First-principles data

Ru2Si3 (Pbcn), Si vacancy, site 8d at 0.18 0.06 0.59, in the growth that favours it most | r2SCAN with HSE06 band edges (remark: further charges may be stable) | formation energy at the VBM for charge state -4 4.00 eV
Ba4TiN4 (P-1), N vacancy, site 2i at 0.08 0.64 0.14, in equilibrium with the phases into which the crystal would decompose | r2SCAN with HSE06 band edges (remark: further charges may be stable) | formation energy at the VBM for charge state +2 -0.24 eV | formation energy at the VBM for charge state +1 0.46 eV | formation energy at the VBM for charge state 0 2.12 eV
Sr2Ge2Se5 (P21/c), S on Se's site, site 4e at 0.32 0.51 0.29, in the growth that favours it most | r2SCAN+rVV10 with HSE06 band edges (remark: further charges may be stable) | formation energy at the VBM for charge state 0 0.00 eV | formation energy at the VBM for charge state -1 2.46 eV | formation energy at the VBM for charge state -2 4.82 eV | formation energy at the VBM for charge state -3 7.24 eV
CsKZrS₃ (C2/c), Zr monovacancy (V_{Zr}), in the growth regime where the defect forms most readily | r2SCAN+rVV10 with HSE06 band edges (remark: further charges may be stable) | formation energy at the VBM for charge state +4 0.15 eV | formation energy at the VBM for charge state +3 -0.30 eV | formation energy at the VBM for charge state +2 -0.65 eV | formation energy at the VBM for charge state +1 0.81 eV | formation energy at the VBM for charge state 0 1.53 eV | formation energy at the VBM for charge state -1 3.82 eV